First-principles data

Within DFT (PBEsol), intermetallic Co₂Ni₂Cu₃ [Imm2, no. 44] (at 8 GPa) is found to have a calculated energy gap of 0.00 eV.
the zirconium palladium silicide ZrPdSi [P6₃mc, no. 186] was studied in PET-OMat-S (machine-learned potential), where its Debye temperature Θ_D from the average sound velocity equals 382.3 K.